Simulation summary

We ran rev-vdW-DF2 on 4-layer GaSe with AbbA BccB CbbC BaaB stacking (sites lettered from the bottom, anions in capitals) (remark: not checked against measurements; sensitive to the choice of valence shells) and found that its vdW gap d_vdW between layers 1 and 2 from the bottom (atomic plane to atomic plane) is 3.205 Å, its vdW gap d_vdW between layers 2 and 3 from the bottom (atomic plane to atomic plane) is 3.242 Å and its vdW gap d_vdW between layers 3 and 4 from the bottom (atomic plane to atomic plane) is 3.204 Å.